3R-tungsten disulphide, nanosheet, 2 layers thick | PBE (remark: doubtful) | conduction band minimum below the vacuum level 3.9 eV
SSeTi in R3m, nanosheet, 2 layers thick | PW91 (remark: doubtful: the smearing may have much effect on the result) | conduction band minimum below the vacuum level 5.9 eV
MoS$_{4}$Se$_{2}$W$_{2}$, iron on the tungsten site (next to 6 S) in a sheet, dopant: Fe, 16.7% | r2SCAN | conduction band minimum below the vacuum level 4.8 eV
ordered In$_{0.5}$Al$_{0.5}$P$_{0.5}$As$_{0.5}$ (11$\bar{2}$0) surface in R3m, 4.1 Å thick | LDA | conduction band minimum below the vacuum level 4.0 eV
wurtzite magnesium telluride (10$\bar{1}$0) surface, 4.0 Å thick | PBE | conduction band minimum below the vacuum level 2.6 eV
arsenic(III) selenide, neutral arsenic antisite on the selenium site (site 1 of 2) in a sheet, 30-site supercell | PBE+D3(BJ) | conduction band minimum below the vacuum level 4.7 eV
GeSb$_{2}$SeTe$_{3}$, nanosheet | HSE06 (remark: doubtful) | conduction band minimum below the vacuum level 4.7 eV
Na3LiS4 in P-6m2, (11-20) surface, 4.3 Å film | vdW-DF | conduction band minimum below the vacuum level 1.9 eV